DFT results

CH<sub>2</sub>CCHCCH/NiAl(100) (Al-terminated) by detailed balance with unit sticking on RPBE//rev-vdW-DF2 (remark: the same calculation in rev-vdW-DF2 missed its lab check on binding energies) -> log10 of the desorption rate constant in s⁻¹ at 200 °C -15.4, log10 of the desorption rate constant in s⁻¹ at 300 °C -9.2, log10 of the desorption rate constant in s⁻¹ at 400 °C -4.9